Calculated properties

CaBr2 [Pnnm] (on the lattice of CaCl2) was studied in DFT (PBEsol), where its direction-averaged optical dielectric constant equals 3.679 and its polarization-averaged long-wavelength refractive index equals 1.918.
SnSiO4 [P21] was studied in DFT (PBEsol), where its a equals 5.256 Å, its cell length b equals 8.854 Å, its lattice parameter c equals 5.290 Å, its ρ equals 3.246 g/cm^3, its mean nearest-neighbor separation equals 1.677 Å and its angle β between the conventional lattice vectors a and c equals 118.8 °.
CrTaN2 [P4/mmm, #123] was studied in SevenNet-0 (machine-learned potential), where its elastic stiffness constant C44 equals 23.55 GPa and its Voigt-Reuss-Hill Poisson ratio ν_VRH equals 0.431.
NiGe2 [Cmce] (-1% biaxial strain in the (001) plane) was studied in vdW-DF-cx, where its DOS near E_F (about ±0.4 eV) equals 0.367 states/eV per atom and its half-trace of the in-plane stress tensor (compression negative) equals -2.697 GPa.
ordered In0.25Sc0.25Al0.5N [P3m1, #156] (external pressure of 3 GPa) was studied in r2SCAN meta-GGA, where its atomic volume equals 12.4 Å³ per atom.
When GaAs (zincblende, F-43m) is measured, the band gap is 1.43 eV. wurtzite gallium monoarsenide was studied in DFT (PBE), where its theoretical minimum direct band gap equals 0.168 eV.
Within optB88-vdW, TaTiSi4 [F222] (remark: doubtful: it includes the strain energy of another functional's geometry) is found to have an E_f of -0.39 eV per atom.
Within DFT (PBE), a two-dimensional crystal of platinic oxide (PtO2) is found to have a theoretical band gap of 1.78 eV.